Within PBEsol, YSc2InN4 (Pmmm, No. 47) (+2.25% biaxial strain in the (010) plane) is found to have a calculated band gap of 0.57 eV. Ca3YLu2Ir6 (Cmmm, No. 65) was studied in PBEsol, where its bulk modulus equals 116 GPa.